DFT results

formula & case & theory & net unpaired spin inside the atomic Voronoi polyhedron [electrons] \\
\hline
diamond cubic Si & Zn-vacancy complex (VSi–ZnSi), charge -2, spin 1, about C3v symmetry, nucleus: Si with 4 Si at 2.36 to 2.37 Å, 3.99 Å from the atom with the most spin, mean of 3 alike & r2SCAN on HSE06 geometries & 0.024 \\